Compound & Symmetry & System & Functional & EA [eV] \\
\hline
(010) monoclinic Rb2SrSn2Se4 surface & C2/m & 4.2 Å film & HISS & 3.12 \\
(100) monoclinic Cs2Tl3Cl5 surface & C2/m & 20.0 Å film & r2SCAN & 2.15 \\